Simulation summary

A hydrogen–strontium defect pair (Hᵢ–Sr_Hf) in ordered Hf₀.₅Zr₀.₅O₂ (space group Pc) (ferroelectric orthorhombic phase with alternating (001) planes of Hf and Zr, q = -3) was studied in r²SCAN (remark: such values missed their lab check, which had only other elements), where its Zr 3d XPS binding energy shift from the pristine host (initial-state approximation, one atom 2.6 Å away from the defect center) equals -0.71 eV.
Within r²SCAN, La on Zr's site next to P on Si's site in ZrSiO4 (space group I41/amd) (charge -2) (remark: such values missed their lab check, which had only other elements) is found to have a Zr 3d XPS binding energy shift from the pristine host (initial-state approximation, one atom 3.7 Å away from the defect center) of -0.92 eV and a Zr 3d XPS binding energy shift from the pristine host (initial-state approximation, one atom 4.3 Å away from the defect center) of -1.17 eV.